{"formula": "L12 Cu3Au", "sg": "Pm-3m", "xc": "r2SCAN meta-GGA", "formation energy [eV per atom]": -0.05, "measured": "formation enthalpy -26.8 kJ/mol (L12)"}
{"formula": "Sc3RhRu2Ge3", "sg": "Amm2", "xc": "AM05", "remark": "doubtful: it includes the strain energy of another functional's geometry", "formation energy [eV per atom]": -0.86}
{"formula": "Ba2SbTaO6", "sg": "C2/m", "xc": "BLYP", "remark": "doubtful: it includes the strain energy of another functional's geometry", "formation energy [eV per atom]": -2.69}
{"formula": "TiW2Al2", "sg": "P4/mbm", "xc": "SevenNet-l3i5 (machine-learned potential)", "remark": "doubtful: it relaxed to a cell whose proportions differ from the given one's by over 8%", "formation energy [eV per atom]": 0.06}
{"formula": "Sc2TaC2", "sg": "C2/c", "xc": "DFT (PBEsol)", "formation energy [eV per atom]": -0.66}
{"formula": "In5Al2N3As4", "sg": "R3m", "xc": "r2SCAN meta-GGA", "formation energy [eV per atom]": -0.17}
{"formula": "SrGe2P2", "sg": "R-3m", "xc": "rev-vdW-DF2", "formation energy [eV per atom]": -0.47}
{"formula": "Cs2InBr4Cl", "sg": "I4mm", "xc": "PET-OMat-S (machine-learned potential)", "formation energy [eV per atom]": -1.57}
{"formula": "HfPtNi2Al4", "sg": "R3m", "xc": "DFT (PBEsol)", "formation energy [eV per atom]": -0.62}
{"formula": "Zr2Co2GeSb", "sg": "I-42d", "xc": "DFT (PBEsol)", "formation energy [eV per atom]": -0.68}
{"formula": "Hf5SnN8", "sg": "F-43m", "xc": "r2SCAN meta-GGA", "formation energy [eV per atom]": -1.54}
{"formula": "K2ScTlCl6", "sg": "R3", "case": "ordered, space group R3, 20% unlike pairs", "xc": "r2SCAN meta-GGA", "formation energy [eV per atom]": -2.12}
{"formula": "BaCaHf2O6", "sg": "Fm-3m", "xc": "r2SCAN meta-GGA", "formation energy [eV per atom]": -3.56}
{"formula": "CoPdSi2", "sg": "P21", "xc": "WC", "remark": "doubtful: it includes the strain energy of another functional's geometry", "formation energy [eV per atom]": -0.47}
{"formula": "Mn5Ni", "sg": "P-62m", "xc": "DFT-LDA", "remark": "doubtful: it includes the strain energy of another functional's geometry", "formation energy [eV per atom]": -0.05}
{"formula": "Ag2CuSnTe4", "sg": "Ama2", "xc": "DFT (PBEsol)", "formation energy [eV per atom]": -0.07}
{"formula": "CaTiCl6", "sg": "R-3m", "xc": "r2SCAN meta-GGA", "formation energy [eV per atom]": -2.09}
{"formula": "Y4SeS3", "sg": "Cmmm", "xc": "optPBE-vdW", "remark": "doubtful: it includes the strain energy of another functional's geometry", "formation energy [eV per atom]": -2.10}
{"formula": "Hf3AuN", "sg": "Pm-3m", "xc": "HSE06 hybrid DFT", "remark": "doubtful: it includes the strain energy of another functional's geometry", "formation energy [eV per atom]": -0.96}
{"formula": "CuCo3Al2", "sg": "P4/mmm", "xc": "r2SCAN meta-GGA", "remark": "doubtful: it relaxed to a cell whose proportions differ from the given one's by over 8%", "formation energy [eV per atom]": -0.23}
{"formula": "VW3Se8", "sg": "Imm2", "xc": "r²SCAN+D3(BJ)", "formation energy [eV per atom]": -0.65}
{"formula": "Rb2MgCl2Br2", "sg": "I4/mmm", "xc": "DFT-LDA", "formation energy [eV per atom]": -2.17}
{"formula": "In3Al2Ga2P2As5", "sg": "Cm", "xc": "PET-OMat-S (machine-learned potential)", "formation energy [eV per atom]": -0.33}
{"formula": "CsAuS2", "sg": "Cmcm", "xc": "r2SCAN meta-GGA", "formation energy [eV per atom]": -0.72}
{"formula": "C8H10Se4", "sg": "P21", "xc": "r²SCAN+D3(BJ)-ATM", "formation energy [eV per atom]": 0.03}
{"formula": "NbTa4PtAl2", "sg": "Pm", "xc": "HSE06 hybrid DFT", "formation energy [eV per atom]": -0.42}
{"formula": "HfMn2Ni9", "sg": "I4/mmm", "case": "ordered, space group I4/mmm, 56% unlike pairs", "xc": "r²SCAN+rVV10", "remark": "doubtful: it includes the strain energy of another functional's geometry", "formation energy [eV per atom]": -0.27}
{"formula": "TiTaMn4", "sg": "F-43m", "xc": "rev-vdW-DF2", "remark": "doubtful: it includes the strain energy of another functional's geometry", "formation energy [eV per atom]": -0.26}
{"formula": "PtAg2CuAl4", "sg": "P3m1", "xc": "TPSS", "remark": "doubtful: it includes the strain energy of another functional's geometry", "formation energy [eV per atom]": -0.29}
{"formula": "Y4AsP2Se", "sg": "P2/m", "xc": "MS-PBEl", "formation energy [eV per atom]": -1.80}
{"formula": "Pt2CoAl3", "sg": "P4/mmm", "xc": "HSE06 hybrid DFT", "remark": "doubtful: it includes the strain energy of another functional's geometry", "formation energy [eV per atom]": -0.88}
{"formula": "Zr2Ru3Ni", "sg": "R-3m", "xc": "DFT (PBEsol)", "formation energy [eV per atom]": -0.38}